Simulation summary

As measured, AlP (F-43m) has a bulk modulus of 95 GPa. GFN1-xTB (tight binding) gives AlP (R$\bar{3}$m) an incompressibility of 55 GPa.

PBE+D3(BJ) gives Pt$_{5}$SSe$_{5}$Te$_{4}$ (P3m1) (-2% (0001) biaxial strain) a unit cell dimension a of 3.799 Å, a c lattice constant of 25.09 Å, a density ρ of 10.13 g/cc, a ⟨d$_{NN}$⟩ of 2.562 Å, a shortest Pt–neighbor distance in the first coordination shell of 2.488 Å and a longest center-to-vertex distance in the Pt coordination polyhedron of 2.634 Å.

LDA gives SrHfO$_{3}$ (P4/mbm) an electron effective mass m* of 0.47 m_0.

PBEsol gives Fe$_{2}$CoMn (R3m) (biaxially strained by -1.5% in the (0001) plane, cell otherwise fixed) (remark: doubtful) a density of states within about 0.2 eV of the Fermi energy of 1.443 states/eV per atom, an average v$_{F}$ of 2.520 10⁵ m/s, a spin polarization around the Fermi energy of -2.33 % and a highest spin magnetic moment among all atomic sites of 2.049 Bohr magnetons.